ZrHfO₄ (#7), W–La complex (WHf–LaHf), polar orthorhombic phase, Hf and Zr in alternate (001) planes, charge -2, spin 3/2, about C1 symmetry, nucleus: Hf with 7 O at 2.03 to 2.28 Å, 3.78 Å from the atom with the most spin by hybrid DFT (HSE06) → spin density integrated over the atom's Voronoi cell 0.008 electrons, d-projected spin magnetization within the atom's PAW sphere 0.008 electrons
Si3Ge (P-4m2) with Tl on 2.08% of the Si sites (7.5×10²⁰ cm⁻³), ordered alloy, periodic array of neutral dopants, site beside 2 Si and 2 Ge, at the undoped r2SCAN lattice, site symmetry mm2, no spin-orbit coupling by LAK on r2SCAN geometries (remark: the same calculation in HSE06 missed its lab check; another form is close in energy, and other methods may prefer it) → optical effective mass along c of the undoped host in the rigid-band approximation at the same hole concentration 0.359 mₑ, optical effective mass in the plane normal to c of the pure host with the Fermi level rigidly shifted to give the same hole density 0.358 mₑ
Ru(0001)-(2×2)-O (hcp hollow, 1/4 ML), band of the skeletal bend at N bonded to two C and Ti (mixed with the skeletal bend at Ti bonded to three N, two O and three Ru; 2 modes per cell) at the reacting site after the step Ti(NMe2)4 → Ti(NMe2)3* + NMe2*, slab model with a cell area of 1.0 nm² by r2SCAN+rVV10 (remark: not checked against measurements; the product may have lower forms) → out-of-plane IR intensity per cell 0.9 km/mol
α-cristobalite SiO2(101) with 4.9 single silanols per nm², band of the Si-O stretch of O bonded to Hf and Si (mixed with the Hf-O stretch of O bonded to Hf and Si; one mode per cell) at the reacting site before the step O-Hf(C5H5)2Cl* + H2O → O-Hf(C5H5)2(OH)* + HCl (earlier: HfCp2Cl2 binds at O-H and loses Cl as HCl), 1.6 nm² cell by r2SCAN+rVV10 (remark: such values missed their lab check in r2SCAN+rVV10) → ω_harm 1045 cm^-1, harmonic frequency of the deuterated isotopologue (D replacing H) 1043 cm^-1
the reaction SiF2I2* → SiF2I* + I* on Si-terminated hexagonal MoSi2(10-11) by RPBE//rev-vdW-DF2 (remark: not checked against measurements; the surface itself rearranges) → reaction energy relative to isolated adsorbed species, without coadsorbate interactions -0.87 eV
amorphous gallium zinc oxide with an atomic Ga:Zn ratio of 5:1, O atom (bonded to 3 Ga and 1 Zn; 3.39 Å from the defect) at an O vacancy (charge 0; the missing O was bonded to 3 Ga; nearest metals Ga at 1.6 Å, Ga at 1.7 Å, Ga at 2.1 Å, Zn at 2.8 Å and Ga at 3.0 Å) by DFT (r2SCAN) (remark: such values missed their lab check; a learned potential made the glass) → ¹⁷O QCC (C_Q) 2.89 MHz, quadrupolar asymmetry parameter ηQ 0.17
amorphous indium zinc oxide with an atomic In:Zn ratio of 5:1, In atom (bonded to 5 O; 3.90 Å from the defect) at an O vacancy holding one H (charge +1; as H on metal; the missing O was bonded to 2 In and 2 Zn; nearest metals Zn at 1.9 Å, In at 2.2 Å, In at 2.3 Å, Zn at 2.7 Å and In at 3.8 Å) by DFT (r2SCAN) (remark: such values missed their lab check, which had only other elements; a learned potential made the glass) → quadrupole coupling constant C_Q of ¹¹⁵In 248 MHz, quadrupolar asymmetry parameter ηQ 0.28
reaction TiCpCl3* + SiI3* → TiCpCl2* + SiClI3* on Si/Ti-terminated C54-TiSi2(131) (axes a < b < c) by r2SCAN+rVV10//rev-vdW-DF2 (remark: the same calculation in rev-vdW-DF2 missed its lab check; only an estimate, as no saddle converged; a reactant or product has no intact minimum) → ΔE‡ from the separately adsorbed reactants 1.87 eV